Simulation summary

Compound; Symmetry; System; Functional; Remark; Result; lab value
MoSeTe; P-3m1; (0001) plane strained biaxially by +0.5%; rev-vdW-DF2; -; average volume per atom 23.2 A^3/atom; -
lithium hafnate; C2/c; -; PBEsol; -; ε(0) 24.3; -
Al₂TeSe; R3m; -; r2SCAN+rVV10; doubtful; average electron effective mass 0.44 m_0; -
CuInS2; R3m; -; PBE; -; "theoretical density 4.981 g/cm^3; avg. NN distance rNN 2.392 Å; lattice parameter a 3.888 Å; c lattice constant 18.52 Å; minimum Cu–neighbor distance d_min 2.305 Å"; CuInS2 (chalcopyrite, I-42d): density = 4.74 g/cm³ (298 K)
Sr₂HfSnO₆; P4/m; uniaxially strained by -0.8% along [100]; SevenNet-0 (machine-learned potential); -; "strain energy 0.511 meV atom⁻¹; uniaxial normal stress (compression negative) -1.471 GPa"; -
Pb₄S₃Se; R-3m; under an applied pressure of 1.5 GPa; PBE; -; relative change in volume ΔV/V0 -2.715 %; -
h-BN; P63/mmc; +1% biaxial strain in the (0001) plane, other dimensions held; rev-vdW-DF2; -; average electron effective mass 0.52 m_0; -
NaGe2; P-3m1; on the lattice of SrGe2; PBE+D3(BJ); -; calculated band gap 0.00 eV; -